Crystal; System; Method; Remark; Impurity segregation energy with respect to the substitutional position in bulk Mo (negative = attractive) [eV]
silicon at the Σ9 (221)[1-10] symmetric tilt grain boundary in bcc molybdenum; Mo-site substitution, d = 1.8 Å from the GB plane, GB area per solute 0.89 nm²; r²SCAN; this method missed its lab check; -0.61